{"compound": "BiMnSe₃", "space_group": "P2₁/m, no. 11", "method": "HSE", "remark": "doubtful: it includes the strain energy of another functional's geometry", "enthalpy of formation [eV per atom]": -0.37}
{"compound": "Mn₄ZnN₃", "space_group": "P6₃/mmc, no. 194", "method": "LDA", "remark": "doubtful: it includes the strain energy of another functional's geometry", "enthalpy of formation [eV per atom]": -0.58}
{"compound": "Hf₂TiSiC₄", "space_group": "P3m1, no. 156", "method": "MACE-MPA-0 (machine-learned potential)", "remark": "doubtful: it relaxed to a cell whose proportions differ from the given one's by over 8%", "enthalpy of formation [eV per atom]": -0.14}
{"compound": "Pt3S4Te2", "space_group": "C2/m", "method": "GGA-PBEsol", "enthalpy of formation [eV per atom]": -0.38}